{"formula": "monoclinic gallium sesquioxide", "case": "Ge-H pair (Ge_{Ga}–H_{i}), charge 0, at a 4-fold site of Ga, C1 symmetry, local vibrational mode: the highest of 3, mainly a stretch of Ge-H", "xc": "r²SCAN", "mode frequency (harmonic) [cm^-1]": 2003, "wavenumber ν̃ in the harmonic approximation for ²H on the defect's H site [cm^-1]": 1428}
{"formula": "monoclinic HfO2", "sg": "P21/c", "case": "C on O's site next to Ca on Hf's site, charge -1, at a 3-fold site of O, C1 symmetry, local vibrational mode: the only one", "xc": "PBEsol at r2SCAN's lattice", "remark": "its lab check passed, but had no case like this", "mode frequency (harmonic) [cm^-1]": 906}
{"formula": "cubic Sc2O3", "sg": "Ia-3", "case": "N on O's site next to interstitial H, charge 0, C1 symmetry, local vibrational mode: the highest of 2, mainly a stretch of N-H", "xc": "HSE06 at r2SCAN's lattice", "mode frequency (harmonic) [cm^-1]": 3361}
{"formula": "amorphous SiO2 with a surface OH density of 4.1 nm⁻²", "case": "loss peak (mostly the bend of OH bonded to Si) in the infrared difference spectrum (after less before, reacting groups only, field normal to the surface, 20 cm-1 line width) of the step O-H* + Hf(NEtMe)4 → O-Hf(NEtMe)3* + HNEtMe, 1.5 nm² surface cell", "xc": "r2SCAN+rVV10", "remark": "such values missed their lab check in r2SCAN+rVV10; one small patch, and a learned potential made the glass; the product may have lower forms", "harmonic normal-mode frequency [cm^-1]": 1144}